Computed values

crystal  system  theory  result
ZnO(101̄0)-supported Sb_5 (clean surface, wurtzite phase)  lowest-energy 3D or upright configuration  r2SCAN+rVV10  min. d(Sb–Sb), intracluster 2.76 Å; shortest bond length to surface O 2.05 Å; net Bader charge of the cluster 0.78 e; net spin magnetisation of the cluster by Hirshfeld partitioning 0.9 μ_B; adhesion energy relative to the free cluster frozen in its supported geometry (positive = bound) 4.52 eV
a 4-atom Sb cluster on bare CoSi2(111), ending in a Si-Co-Si trilayer  lowest flat-lying form  r2SCAN+rVV10  min. d(Sb–Sb), intracluster 2.99 Å; shortest bond length to surface Co 2.58 Å; net Bader charge of the cluster 0.38 e; net spin magnetisation of the cluster by Hirshfeld partitioning 0.0 μ_B; adhesion energy relative to the free cluster frozen in its supported geometry (positive = bound) 10.55 eV
Sb cluster with 4 atoms on Ir(111)  most stable isomer lying flat on the surface  r2SCAN+rVV10  min. d(Sb–Sb), intracluster 3.22 Å; shortest bond length to surface Ir 2.56 Å; net Bader charge of the cluster 2.06 e; net spin magnetisation of the cluster by Hirshfeld partitioning 0.0 μ_B; adhesion energy relative to the free cluster frozen in its supported geometry (positive = bound) 15.32 eV